First-principles data

Task: estimate the r2SCAN0 result for 2H-WSe2 in P6_3/mmc.
Answer: highest phonon at Γ with LO-TO splitting 325 cm⁻¹

Task: estimate the r2SCAN+D4 result for anti-ReO3 Cu3N.
Answer: highest phonon at Γ with LO-TO splitting 689 cm⁻¹ and LO phonon at Γ 689 cm⁻¹

Q: What does B3LYP give for tetragonal LiYF4 in I4_1/a?
A: The highest phonon at Γ with LO-TO splitting is 567 cm⁻¹.

Q: What does r2SCAN0 give for bismoclite (BiOCl)?
A: The highest phonon at Γ with LO-TO splitting is 571 cm⁻¹.

Task: estimate the r2SCAN+U, harmonic result for spinel ZnFe2O4 (remark: with Born charges and ε∞ in PBEsol+U).
Answer: highest phonon at Γ with LO-TO splitting 663 cm⁻¹

Q: What does revPBE give for cubic KTaO3?
A: The highest phonon at Γ with LO-TO splitting is 739 cm⁻¹.

Task: estimate the PBE0 result for rhombohedral Sc3CrO6 in R-3.
Answer: highest phonon at Γ with LO-TO splitting 751 cm⁻¹

Task: estimate the revPBE+D3 result for tetragonal YbVO4 in I4_1/amd (remark: the same as without the splitting, since it is a metal in revPBE+D3).
Answer: highest phonon at Γ with LO-TO splitting 882 cm⁻¹